crystal	space group	case	method	remark	lowest optical phonon at the zone centre (negative if imaginary) [cm⁻¹]
Zn2SiGeSe6	R3	+1.5% uniaxial strain along [0001], other dimensions held	rVV10	-	58.63
Co₃PtN	Pm3̄m	+1% biaxial strain in the (001) plane	HSE	-	140.9
CdZn₃Hg₂S₅Se	Cm	+3.6% biaxial strain in the (001) plane	Stillinger-Weber (force field)	-	50.35
Sc₃Al₂AgSe₈	R3m	-	GGA-PBEsol	-	53.09
CrHfWN3	P3m1	on the lattice of CrTiWN3	GGA-PBEsol	-	129.7
MgAlIn2	I-4m2	-	GGA-PBEsol	-	82.96
Ir3Co	Pm-3m	on the lattice of Ir3Rh	HSE12s	-	121.0
RhCu₂Ga	P4/mmm	-	LDA	doubtful: differences from other cells or methods may come from unequal k-meshes, smearings or other settings	146.6